{"formula": "Al₈Pd₂Ce", "sg": "C2/m", "xc": "PBEsol", "average bond length from Al to its 7 closest atoms [angstrom]": 2.700}
{"formula": "ordered LaPt₄CuAl₀.₅Ga₁.₅", "sg": "Pm", "xc": "r2SCAN", "average bond length from Al to its 7 closest atoms [angstrom]": 2.591, "average bond length from Ga to its 7 closest atoms [angstrom]": 2.616}
{"formula": "AlTaO4", "sg": "P21", "xc": "r2SCAN", "average bond length from Al to its 7 closest atoms [angstrom]": 2.066}